Calculated properties

Within LDA, a sheet of Ta3TiSe8 is found to have a formation energy per atom of -0.85 eV/atom.
Within PBE, Cu₁₉Ni₂Pd₆Rh (P4mm, tetragonal) is found to have a formation energy per atom of -0.06 eV/atom.
Within LDA, Co₃Li₄NiO₈ (R3̄m, rhombohedral) is found to have a formation energy per atom of -1.80 eV/atom.
Within LDA, Sr2PbSnO6 (P4/mmm) is found to have a formation energy per atom of -2.27 eV/atom.